| Compound | Symmetry | Functional | Enthalpy of mixing ΔH_mix from the Pnnm end members CN and SiN [meV per atom] |
|---|---|---|---|
| Si3CN4 | Pm | HSE06 hybrid DFT | 191.8 |